GaInAsBi (#160) / GGA-PBE / atomic volume 31 Å³/atom